DFT results

bcc Mo(110) / 7.2 O atoms per nm² / hcp Ru(0001) junction, listed bottom to top, common cell with 14:15 surface unit cells, peak strain 1.4%, successive crystals' close-packed directions rotated 11° by r2SCAN meta-GGA (remark: this method missed its lab check; an idealized interface) → work of separation (at the weakest cut) 2.77 J/m²
the gas-phase reaction Ir(iPr-fmd)3 → Ir(iPr-fmd)2 + iPr-fmd, iPr-fmd: N,N'-diisopropylformamidinato by a collision-limit estimate on ωB97M-V//PBE0-D3(BJ) (remark: not checked against measurements) → log10 of an upper bound on the high-pressure rate constant in s⁻¹ (200 °C) -9.3, log10 of an upper bound on the high-pressure rate constant in s⁻¹ (300 °C) -3.7, log10 of an upper bound on the high-pressure rate constant in s⁻¹ (400 °C) 0.3